{"compound": "Li4SnS4", "space_group": "Pnma", "system": "hole transport", "method": "HSE06+SOC", "Seebeck coefficient at 300 K (doping 1e+18 per cm³) [μV/K]": 522, "Seebeck coefficient at 300 K (doping 1e+19 per cm³) [μV/K]": 327, "Seebeck coefficient at 300 K (doping 1e+20 per cm³) [μV/K]": 159, "Seebeck coefficient at 300 K (doping 1e+21 per cm³) [μV/K]": 68}
{"compound": "CuInSiSe4", "space_group": "I-4", "method": "r²SCAN+rVV10 and r²SCAN", "strongest infrared line [cm-1]": 418, "strongest infrared line's intensity [km/mol]": 590, "total infrared intensity [km/mol]": 1466, "highest polar longitudinal frequency [cm-1]": 432}